DFT results

HSE06 on r2SCAN geometries run on InGaZnO4 (amorphous), O atom (bonded to 2 In and 1 Ga at 1.84 to 2.11 Å), defect-free quenched configuration #4 (remark: such values missed their lab check; a learned potential made the glass) finished: ¹⁷O quadrupole coupling constant (C_Q) = 5.76 MHz